Calculated properties

[rev-vdW-DF2] (001)-oriented PdNb6TaSe surface (P4/nmm): work function Φ = 4.07 eV
[r2SCAN meta-GGA] Np4Zr5C5N4 (I4/mmm), (110) surface: work function Φ = 2.29 eV
[r2SCAN meta-GGA] (10-12)-oriented Al3OsCo2 surface (P-3m1): work function Φ = 4.88 eV
[r2SCAN meta-GGA] (102)-oriented La3GeC surface (Pnma): work function Φ = 2.86 eV
[r2SCAN meta-GGA] (010)-oriented τ4-Al3FeSi2 surface (Pbcn), NM calculation: work function Φ = 4.32 eV
[r2SCAN meta-GGA] NbMoS4 (Pmmn), (010) surface: work function Φ = 6.21 eV
[r2SCAN meta-GGA] CuAu (I41/amd), (111) surface: work function Φ = 4.78 eV
[r2SCAN meta-GGA] SrPd2Sn (P63/mmc), (10-12) surface: work function Φ = 3.49 eV
[r2SCAN+D4] (101)-oriented Ra2P surface (I4/mmm): work function Φ = 2.32 eV
[r2SCAN meta-GGA] (112)-oriented TlZr surface (Cmcm): work function Φ = 3.93 eV
[r2SCAN meta-GGA] La3Ni4 (R-3), (14-50) surface, no spin: work function Φ = 2.52 eV
[r2SCAN+rVV10] (231)-oriented WErHoB6 surface (Pbam): work function Φ = 3.78 eV
[r2SCAN meta-GGA] (110)-oriented AlTiFe2 surface (Fm-3m): work function Φ = 4.49 eV
[r2SCAN+rVV10] (001)-oriented AuNiTi surface (P4/nmm), NM calculation: work function Φ = 5.05 eV
[r2SCAN meta-GGA] niggliite (SnPt), (20-21)-oriented surface: work function Φ = 4.57 eV
[r2SCAN+D4] (11-2)-oriented As3Se4 surface (C2/m): work function Φ = 4.63 eV